First-principles data

Formula; Symmetry; Functional; Remark; Formation energy [eV/atom]
tetragonal TiRuRh₂; P4/mmm; LDA; -; -0.50
tetragonal In₂SbTe; P4/mmm; r²SCAN; -; -0.25
Cd3Hg3S2Se4; P1; r2SCAN+rVV10; doubtful: it includes the strain energy of another functional's geometry; -0.48
tetragonal Sr₂PdH₄; I4/mmm; GGA-PBEsol; -; -0.57
rhombohedral Ba₃TaNbO₈; R3m; r2SCAN+D3(BJ)-ATM; -; -3.22
tetragonal LaTaNbPt₂; I4̄m2; HSE; -; -0.52
rhombohedral Au₃VS₃Se; R3m; GGA-PBEsol; -; -0.28
orthorhombic HfCo₅; Cmmm; revTPSS; doubtful: it includes the strain energy of another functional's geometry; -0.11
monoclinic Mn₂W; C2/m; GGA-PBEsol; -; 0.12
rhombohedral Ca₂AlTaO₆; R3̄; SevenNet-0 (machine-learned potential); -; -3.10
rhombohedral ordered BaS₀.₂₅Se₀.₇₅; R3̄m; r²SCAN; -; -2.40
ZrGe; Cmcm; LDA; -; -0.92
Ti4Rh; R-3m; r2SCAN+SOC; -; -0.40
hexagonal NbMoPt₆; P6̄m2; PET-OMat-S (machine-learned potential); -; -0.44
hexagonal Mo₃Rh₂Ni; P6̄m2; OFR2; -; 0.00
orthorhombic KCa₂TaO₅; Immm; r2SCAN+D3(BJ)-ATM; -; -3.09